Calculated properties

[r2SCAN ΔSCF on r2SCAN+rVV10 geometries] ZrO₂(1̄11) (monoclinic, clean surface), surface O atom (bonded to 2 Zr, and to B of the adsorbate; level with the adsorbate-free surface's top heavy atom) beside reacted B2H6 (rearranged), coverage 0.75 per nm² (remark: its lab check passed, but had no case like this; other products may be lower): E_B(O 1s) (adsorbate-free surface E_vac = 0, calibrated to one experimental line) = 535.89 eV, O 1s binding energy shift relative to the substrate peak = 0.74 eV, initial-state O 1s chemical shift referenced to the substrate signal = 0.00 eV, O 1s core-level shift from the substrate line (final-state part only) = 0.74 eV
[r2SCAN ΔSCF on r2SCAN+rVV10 geometries] SiO₂ (amorphous, 4.1 surface OH per nm²), surface O atom (bonded to Si, and to In of the adsorbate; 1.6 Å below the adsorbate-free surface's top heavy atom) beside the adsorbed product of the step O-H* + (O)2InMe* → (O)3In* + CH4 (earlier: InMe3 binds at O-H and loses Me as CH4, then the grafted group loses Me as CH4 to another O-H), coverage 0.69 per nm² (remark: its lab check passed, but had no case like this; one small patch, and a learned potential made the glass; the surface is metastable, as it has a lower form; the product may have lower forms): E_B(O 1s) (adsorbate-free surface E_vac = 0, calibrated to one experimental line) = 536.72 eV, O 1s binding energy shift relative to the substrate peak = -1.48 eV, initial-state O 1s chemical shift referenced to the substrate signal = -0.95 eV, O 1s core-level shift from the substrate line (final-state part only) = -0.53 eV
[RPBE ΔSCF on r2SCAN+rVV10 geometries] clean NiSi(010) slab (Miller indices referred to the Pnma cell with b shortest), O atom (bonded to C, and to Si of the surface) of intact adsorbed EtCOOH, coverage 0.89 per nm² (remark: its lab check passed, but had no case like this; the thin slab distorts; the surface is metastable, as it has a lower form; at best metastable, as a reacted form is lower; a bond of the surface opens): binding energy of the O 1s photoemission line (zero at the Fermi level, calibrated using one measured line) = 531.34 eV
[RPBE ΔSCF on r2SCAN+rVV10 geometries] Mo(110) with one threefold-site O atom per two top-layer Mo atoms (2×1 periodicity), surface O atom (bonded to 3 Mo, and to Si of the adsorbate; 0.3 Å above the adsorbate-free surface's top heavy atom) beside the adsorbed product of the step SiMe3(NMe2) → SiMe3* + NMe2*, coverage 0.89 per nm² (remark: its lab check passed, but had no case like this; the product may have lower forms): binding energy of the O 1s photoemission line (zero at the Fermi level, calibrated using one measured line) = 531.36 eV
[HSE06 ΔSCF on r2SCAN+rVV10 geometries] hydroxylated wz-ZnO(0001) (5.6 μ-OH nm⁻²), surface O atom (bonded to H and 2 Zn; accepting an H bond from O; 0.2 Å above the adsorbate-free surface's top heavy atom) beside the adsorbed product of the step O-H* + InMe3 → O-InMe2* + CH4, coverage 0.92 per nm² (remark: its lab check passed, but had no case like this; the slab has an unscreened polarization field; the slab's own field lowers the top's lines by roughly 0.2 eV against the substrate's; the product may have lower forms): E_B(O 1s) (adsorbate-free surface E_vac = 0, calibrated to one experimental line) = 534.42 eV, O 1s binding energy shift relative to the substrate peak = 1.30 eV
[r2SCAN ΔSCF on r2SCAN+rVV10 geometries] Cl/Si(100)-(2×1) (1 ML, one Cl per dimer atom), O atom (bonded to 2 Si of the surface) of reacted H2O2 (split into H2O (with no bond to the surface) and O (on Si)), coverage 0.85 per nm² (remark: other products may be lower): E_B(O 1s) (adsorbate-free surface E_vac = 0, calibrated to one experimental line) = 537.01 eV
[PBEsol ΔSCF on HSE06 geometries] HfO2 on Ga-terminated GaAs(001), mean line of the regular O atoms inside the amorphous HfO2 in a stack (remark: one small model of the interface): energy separation between the O 1s core level and the GaAs VBM, after calibration to one experimental XPS peak = 530.21 eV
[HSE06 ΔSCF on r2SCAN+rVV10 geometries] hydroxylated monoclinic HfO2(-111), with 2.3 terminal OH, 2.3 bridging OH and 2.3 H2O per nm², surface O atom (bonded to H and 2 Hf; donating an H bond to O; 1.0 Å below the surface's top heavy atom; one of 3 alike) (remark: its lab check passed, but had no case like this): O 1s core-electron binding energy (CEBE) relative to vacuum after calibration to a single measured line = 536.34 eV, O 1s binding energy shift relative to the substrate peak = 1.61 eV
[HSE06 ΔSCF on r2SCAN+rVV10 geometries] hydroxylated α-Al₂O₃(0001) surface with 15.3 bridging OH groups per nm², surface O atom (bonded to H and Al, and to Ta of the adsorbate; donating 2 H bonds to O; 0.4 Å above the adsorbate-free surface's top heavy atom) beside intact adsorbed TaF5, coverage 0.73 per nm² (remark: its lab check passed, but had no case like this; a bond of the surface opens): E_B(O 1s) (adsorbate-free surface E_vac = 0, calibrated to one experimental line) = 536.47 eV, O 1s binding energy shift relative to the substrate peak = 2.32 eV
[RPBE ΔSCF on r2SCAN+rVV10 geometries] bare Cu(111), O atom (bonded to H and C) of intact adsorbed CF3COOH, coverage 1.14 per nm² (remark: its lab check passed, but had no case like this): binding energy of the O 1s photoemission line (zero at the Fermi level, calibrated using one measured line) = 533.56 eV
[RPBE ΔSCF on r2SCAN+rVV10 geometries] adsorbate-free Rh (111) facet, O atom (in MoO2; bonded to Mo) of the adsorbed product of the step MoO2Cl* → MoO2* + Cl* (earlier: MoO2Cl2 dissociates at its bond to Cl), coverage 1.01 per nm² (remark: its lab check passed, but had no case like this; the product may have lower forms): binding energy of the O 1s photoemission line (zero at the Fermi level, calibrated using one measured line) = 529.04 eV
[HSE06 ΔSCF on r2SCAN+rVV10 geometries] InGaZnO₄ (amorphous, 6.9 surface OH per nm²), O atom (bonded to O, and to O of the surface) of intact adsorbed O3, coverage 0.86 per nm² (remark: its lab check passed, but had no case like this; one small patch, and a learned potential made the glass; the surface is metastable, as it has a lower form; a bond of the surface opens; less sure, as electrons probably drifted into a level that the hole pulls down): E_B(O 1s) (adsorbate-free surface E_vac = 0, calibrated to one experimental line) = 539.45 eV, O 1s binding energy shift relative to the substrate peak = 4.92 eV
[PBEsol ΔSCF on r2SCAN+rVV10 geometries] Ru(0001), with a quarter layer of O in hcp hollows (2×2), surface O atom (bonded to 2 Ru, and to Si of the adsorbate; 0.5 Å above the adsorbate-free surface's top heavy atom) beside reacted Si2Cl6 (split into Cl4Si2 (on O and Ru) and 2 × Cl (on Ru)), coverage 0.99 per nm² (remark: its lab check passed, but had no case like this; other products may be lower): binding energy of the O 1s photoemission line (zero at the Fermi level, calibrated using one measured line) = 530.73 eV
[r2SCAN ΔSCF on r2SCAN+rVV10 geometries] adsorbate-free Al (111) facet, O atom (in C8H10O2Ru; bonded to C; one of 2 alike) of the adsorbed product of the step Ru(dmbd)(CO)3 → Ru(dmbd)(CO)2* + CO* (dmbd = 2,3-dimethylbutadiene), coverage 0.91 per nm² (remark: its lab check passed, but had no case like this; the product may have lower forms): binding energy of the O 1s photoemission line (zero at the Fermi level, calibrated using one measured line) = 532.86 eV
[PBEsol ΔSCF on r2SCAN+rVV10 geometries] (0001)-oriented 4H-SiC with all top-layer Si atoms capped 1:1 by H, O atom (in H3O4Ru; bonded to H and Ru, and to Si of the surface; O-Ru 2.25 Å, O-surface Si 1.70 Å) of reacted RuO4 (split into ORu (on C and Si) and 3 × OH (with H from the slab, on Si)), coverage 1.02 per nm² (remark: its lab check passed, but had no case like this; other products may be lower): E_B(O 1s) (adsorbate-free surface E_vac = 0, calibrated to one experimental line) = 538.00 eV
[HSE06 ΔSCF on r2SCAN+rVV10 geometries] hydroxylated anatase TiO2(001), with 4.7 terminal OH per nm², surface O atom (bonded to Ti, and to Zn of the adsorbate; accepting an H bond from O; 0.1 Å below the adsorbate-free surface's top heavy atom) beside the adsorbed product of the step O-H* + ZnEt2 → O-ZnEt* + C2H6, coverage 0.78 per nm² (remark: its lab check passed, but had no case like this; the real surface's full reconstruction is left out; the product may have lower forms): E_B(O 1s) (adsorbate-free surface E_vac = 0, calibrated to one experimental line) = 535.65 eV, O 1s binding energy shift relative to the substrate peak = -0.10 eV